Formula & Space group & Case & Theory & Distance from the Cl atom to its nearest neighbour, Te (charge +1) [Å] & Distance from the Cl atom to its nearest neighbour, Te (charge -1) [Å] \\
\hline
trigonal Te & P3121 & interstitial Cl & r2SCAN+rVV10 & 2.57 & 2.88 \\